First-principles data

* TiW7 (P4/mmm): DFT-r2SCAN elastic shear modulus 134 GPa, elastic modulus 348 GPa
* Fe6Ga5 (C2/m): DFT-r2SCAN elastic shear modulus 67 GPa, elastic modulus 172 GPa
* CaRuO3 (Pnma): DFT-r2SCAN elastic shear modulus 83 GPa, elastic modulus 219 GPa
* In2Ti2O7 (Fd-3m): r2SCAN+U elastic shear modulus 70.1 GPa, elastic modulus 189 GPa